wurtzite aluminium nitride, C substitutional on N next to a Hf substitutional on Al, charge +1, spin 1/2, about C3v symmetry, nucleus: Al with 3 N at 1.87 to 1.89 Å and 1 C at 1.97 Å, 1.97 Å from the atom with the most spin, mean of 3 alike
functional: hybrid DFT (HSE06)
remark: the isotropic part lacks core polarization
smallest-magnitude principal component of A(²⁷Al): -19.9 MHz
intermediate-magnitude principal value of the ²⁷Al hyperfine tensor: -24.9 MHz
aluminum-27 A-tensor principal value with the largest magnitude: -25.9 MHz

theta-Al2O3 in C2/m, N on O's site next to a vacancy of Al, charge -2, spin 1, on the Al site with 4 O at a mean 1.77 Å and the O site with 3 Al at a mean 1.83 Å, about Cs symmetry, nucleus: Al with 6 O at 1.84 to 1.96 Å, part of the defect, 3.53 Å from the atom with the most spin
functional: hybrid DFT (HSE06)
remark: the isotropic part lacks core polarization
smallest-magnitude principal component of A(²⁷Al): -0.61 MHz
intermediate-magnitude principal value of the ²⁷Al hyperfine tensor: -0.62 MHz
aluminum-27 A-tensor principal value with the largest magnitude: 0.73 MHz